Computed values

According to DD-PBE0 on HSE06 geometries, As on Si's site next to N on O's site in alpha-quartz SiO2 in P3221 (charge +1, spin 1/2, about C1 symmetry, nucleus: O with 1 Si at 1.67 Å and 1 As at 1.68 Å, 2.78 Å from the atom with the most spin) has an isotropic ¹⁷O hyperfine coupling a of -1.91 MHz, an axial ¹⁷O hyperfine coupling b (A∥ = a + 2b) of -3.35 MHz, a quadrupole coupling eQVzz/h of ¹⁷O of -9.05 MHz and a net spin on the atom (in its Voronoi cell) of 0.014 electrons.
According to HSE06 on r2SCAN geometries, an O atom (bonded to 2 In, 1 Ga and 1 Zn; 3.93 Å from the defect) at interstitial H (charge -1; as H on metal; nearest metals In at 1.7 Å, Zn at 3.0 Å, Ga at 3.2 Å, Zn at 3.4 Å and Zn at 3.5 Å) in a-InGaZnO₄ (cooling rate 270 K/ps) (remark: such values missed their lab check; a learned potential made the glass; usually not the lowest form at this charge) has a quadrupole coupling C_Q of ¹⁷O of 1.71 MHz.